Calculated properties

- rhombohedral GeBiSbTe4 (space group R3m), sheet, 1L: DFT (LDA) (remark: doubtful) ionisation energy 5.38 eV
- Ge3N4, (0001) film, about 8 Å thick, with arsenic in place of the outermost nitrogen: RPBE ionisation energy 5.21 eV